Simulation summary

PdCuNiSn in F4̄3m | SCAN | cell volume per atom 14 Å³/atom
CSiO₄ in R3̄m, pressure: 8 GPa | MACE-MPA-0 (machine-learned potential) | cell volume per atom 13 Å³/atom
Mg₂Cu₃O₅ in Imm2 | PBEsol | cell volume per atom 11 Å³/atom
VSnS₄ in P2/m, +1.5% equibiaxial strain in (100) | PBE+D3(BJ) (remark: not the ground state) | cell volume per atom 20 Å³/atom